Mg on Si's site next to vanadium (V, which isn't a vacancy) on Si's site in 4H-SiC in P63mc (4H polytype, charge +1, Cs symmetry, local vibrational mode: the 2nd highest of 4, mostly of atoms other than the defect's Mg, in a phonon gap) was studied in r2SCAN (remark: its lab check passed, but had no case like this), where its harmonic isotopic frequency shift on replacing ²⁴Mg with ²⁶Mg at the defect's Mg site equals -1.7 cm⁻¹.